First-principles data

Within PET-OMAD-S (machine-learned potential), monoclinic CdCuGaS3 [Cm] is found to have a volume of 20.2 Å³ per atom. Pb4ZnSSe4 [R3m] was studied in HSE, where its computed smallest direct gap equals 1.837 eV. Within DD-RSH-CAM, trigonal Be4S7SeZn4 [P3m1] is found to have a computed smallest direct gap of 4.769 eV. orthorhombic palladium tetrafluoride [Fdd2] was studied in HSE03 (remark: doubtful), where its computed smallest direct gap equals 2.794 eV.